Calculated properties

The reaction O-H* + Hf(MeCp)2Me(OMe) → O-Hf(MeCp)2Me* + MeOH (Hf(MeCp)2Me(OMe) = methoxo(methyl)bis(methylcyclopentadienyl)hafnium) at a full inhibitor layer of acetic acid (bound by AcOH + OH* → C2H3O2* + H2O; 6.7 per nm²), less one molecule per cell, on amorphous HfO$_{2}$ surface with an OH density of 6.7 nm⁻² (surface cell area 1.19 nm², p = 10 Pa) was studied in transition-state theory on ωB97M-V//r²SCAN+rVV10 (remark: not checked against measurements; a surface atom is drawn up, over an unknown barrier; an unconfirmed saddle; one patch of a glass that a learned potential made; other bonds change too; with estimated vibrations), where its common logarithm of the net per-site reaction rate in s⁻¹ at 150 °C, competition from other reactions ignored equals -10.2, its common logarithm of the net per-site reaction rate in s⁻¹ at 250 °C, competition from other reactions ignored equals -9.1 and its common logarithm of the net per-site reaction rate in s⁻¹ at 350 °C, competition from other reactions ignored equals -8.3.
The reaction [C4H9O3P]H* + HfCl4 → [C4H9O3P]HfCl3* + HCl at a full inhibitor layer of butylphosphonic acid (bound by BuPO3H2 + OH* → PC4H10O3* + H2O; 3.4 per nm²), less one molecule per cell, on amorphous SiO$_{2}$ surface with an OH density of 4.1 nm⁻² (surface cell area 1.45 nm², p = 10 Pa) was studied in transition-state theory on r²SCAN+rVV10 (remark: not checked against measurements; from a constrained structure, not a true saddle; one patch of a glass that a learned potential made; the constraint may raise the top; the products lie above the transition state; the separated products may be too high; the slab has a lower form; with estimated vibrations), where its common logarithm of the net per-site reaction rate in s⁻¹ at 150 °C, competition from other reactions ignored equals 2.0, its common logarithm of the net per-site reaction rate in s⁻¹ at 250 °C, competition from other reactions ignored equals 4.0 and its common logarithm of the net per-site reaction rate in s⁻¹ at 350 °C, competition from other reactions ignored equals 4.1.
The reaction HfCp2Me2 → Hf(C5H5)2Me* + Me* (HfCp2Me2 = bis(cyclopentadienyl)dimethylhafnium) at a full inhibitor layer of bis(dimethylamino)dimethylsilane (bound by SiMe2(NMe2)2 → SiC4H12N* + C2H6N*; 1.3 per nm²), less one molecule per cell, on clean W(110) surface (surface cell area 1.48 nm², p = 10 Pa) was studied in transition-state theory on rev-vdW-DF2//r²SCAN+rVV10 (remark: not checked against measurements; the product can fall back, so it assumes a further step that takes 1 s; with estimated vibrations), where its common logarithm of the net per-site reaction rate in s⁻¹ at 150 °C, competition from other reactions ignored equals -6.2, its common logarithm of the net per-site reaction rate in s⁻¹ at 250 °C, competition from other reactions ignored equals -5.1 and its common logarithm of the net per-site reaction rate in s⁻¹ at 350 °C, competition from other reactions ignored equals -6.4.
Within transition-state theory on r²SCAN+rVV10, the reaction Ge2H6 → GeH2(GeH3)* + H* on Cl-terminated Si$_{0.5}$Ge$_{0.5}$(100)-(2×1) (one Cl per dimer atom) (surface cell area 1.22 nm², p = 10 Pa) (remark: this method missed its lab check on sticking probabilities; a lower, reacted state exists; one random arrangement of the alloy; the product can fall back, so it assumes a further step that takes 1 s; with estimated vibrations) is found to have a common logarithm of the net per-site reaction rate in s⁻¹ at 150 °C, competition from other reactions ignored of -17.3, a common logarithm of the net per-site reaction rate in s⁻¹ at 250 °C, competition from other reactions ignored of -15.0, a common logarithm of the net per-site reaction rate in s⁻¹ at 350 °C, competition from other reactions ignored of -14.7 and a common logarithm of the net per-site reaction rate in s⁻¹ at 450 °C, competition from other reactions ignored of -14.4.
Within transition-state theory on ωB97M-V//r²SCAN+rVV10, the reaction O-H* + Hf(NMe2)4 → O-Hf(NMe2)3* + HNMe2 (Hf(NMe2)4 = tetrakis(dimethylamido)hafnium) at a full inhibitor layer of (dimethylamino)trimethylsilane (bound by SiMe3(NMe2) + H* → SiC3H9* + C2H7N; 2.0 per nm²), less one molecule per cell, on β-Si3N4(0001) with 6.0 OH and 6.0 NH per nm² (1.50 nm² cell, gas at 10 Pa) (remark: not checked against measurements; from a constrained structure, not a true saddle; the slab has a lower form; with estimated vibrations) is found to have a common logarithm of the net per-site reaction rate in s⁻¹ at 150 °C, competition from other reactions ignored of 4.1, a common logarithm of the net per-site reaction rate in s⁻¹ at 250 °C, competition from other reactions ignored of 4.1 and a common logarithm of the net per-site reaction rate in s⁻¹ at 350 °C, competition from other reactions ignored of 4.0.
The reaction [C6H6N]* + Ru(C6H6)(chd) → [C6H6N]Ru(C6H6)* + chd (Ru(C6H6)(chd) = (benzene)(1,3-cyclohexadiene)ruthenium) at a full inhibitor layer of aniline (bound by aniline → C6H6N* + ½ H2; 1.9 per nm²) on bare Ru(0001) (1.57 nm² cell, gas at 10 Pa) was studied in transition-state theory on optB88-vdW//r²SCAN+rVV10 (remark: not checked against measurements; a spectator ligand has slipped on or left its metal; from a constrained structure, not a true saddle; the true top may be higher; with estimated vibrations), where its common logarithm of the net per-site reaction rate in s⁻¹ at 150 °C, competition from other reactions ignored equals -5.1, its common logarithm of the net per-site reaction rate in s⁻¹ at 250 °C, competition from other reactions ignored equals -4.4 and its common logarithm of the net per-site reaction rate in s⁻¹ at 350 °C, competition from other reactions ignored equals -3.8.
Within transition-state theory on optB88-vdW//r²SCAN+rVV10, the reaction PH3 → PH2* + H* (with the H going to the surface's O) on amorphous Al2O3 with 7.2 OH per nm² (1.11 nm² cell, gas at 10 Pa) (remark: r2SCAN+rVV10 missed its lab check on sticking probabilities; includes a surface proton's move; one patch of a glass that a learned potential made; other bonds change too; the product can fall back, so it assumes a further step that takes 1 s; the slab has a lower form) is found to have a common logarithm of the net per-site reaction rate in s⁻¹ at 150 °C, competition from other reactions ignored of -14.0, a common logarithm of the net per-site reaction rate in s⁻¹ at 250 °C, competition from other reactions ignored of -13.4, a common logarithm of the net per-site reaction rate in s⁻¹ at 350 °C, competition from other reactions ignored of -13.0 and a common logarithm of the net per-site reaction rate in s⁻¹ at 450 °C, competition from other reactions ignored of -12.6.
The reaction Ru(tmm)(CO)3 → Ru(tmm)(CO)2* + CO* (Ru(tmm)(CO)3 = tricarbonyl(trimethylenemethane)ruthenium) at a full inhibitor layer of CF3COOH (bound by CF3COOH → C2O2F3* + ½ H2; 6.1 per nm²) on clean Cu(111) surface (surface cell area 1.48 nm², p = 10 Pa) was studied in transition-state theory on r²SCAN+rVV10 (remark: not checked against measurements; a surface atom is drawn up, over an unknown barrier; an unconfirmed saddle; the product can fall back, so it assumes a further step that takes 1 s; with estimated vibrations), where its common logarithm of the net per-site reaction rate in s⁻¹ at 150 °C, competition from other reactions ignored equals -35.1, its common logarithm of the net per-site reaction rate in s⁻¹ at 250 °C, competition from other reactions ignored equals -30.9 and its common logarithm of the net per-site reaction rate in s⁻¹ at 350 °C, competition from other reactions ignored equals -28.0.
Within transition-state theory on HSE06-D3(BJ)//r²SCAN+rVV10, the reaction O-H* + Ru(PhEt)(Et-chd) → O-Ru(Et-chd)(PhEt·H)* (Ru(PhEt)(Et-chd) = (1-ethyl-1,4-cyclohexadiene)(ethylbenzene)ruthenium) on amorphous TiO$_{2}$ surface with an OH density of 4.1 nm⁻² (surface cell area 1.46 nm², p = 10 Pa) (remark: r2SCAN+rVV10 missed its lab check on sticking probabilities; a higher saddle may lie on the way; a lower path may exist; crowded by its periodic images; one patch of a glass that a learned potential made; the product can fall back, so it assumes a further step that takes 1 s; the saddle covers only part of the step; with estimated vibrations) is found to have a common logarithm of the net per-site reaction rate in s⁻¹ at 150 °C, competition from other reactions ignored of -6.4, a common logarithm of the net per-site reaction rate in s⁻¹ at 250 °C, competition from other reactions ignored of -5.6, a common logarithm of the net per-site reaction rate in s⁻¹ at 350 °C, competition from other reactions ignored of -6.8 and a common logarithm of the net per-site reaction rate in s⁻¹ at 450 °C, competition from other reactions ignored of -8.1.
The reaction Ru(dmbd)(CO)3 → Ru(dmbd)(CO)2* + CO* (Ru(dmbd)(CO)3 = tricarbonyl(2,3-dimethylbutadiene)ruthenium) at a full inhibitor layer of 3-hexyne (bound by hexyne → C6H9* + ½ H2; 2.8 per nm²) on clean (100) surface of TiN (surface cell area 1.78 nm², p = 10 Pa) was studied in transition-state theory on optB88-vdW//r²SCAN+rVV10 (remark: not checked against measurements; an unconfirmed saddle; its electronic state is in doubt; the product can fall back, so it assumes a further step that takes 1 s; with estimated vibrations), where its common logarithm of the net per-site reaction rate in s⁻¹ at 150 °C, competition from other reactions ignored equals -22.8, its common logarithm of the net per-site reaction rate in s⁻¹ at 250 °C, competition from other reactions ignored equals -21.5 and its common logarithm of the net per-site reaction rate in s⁻¹ at 350 °C, competition from other reactions ignored equals -20.7.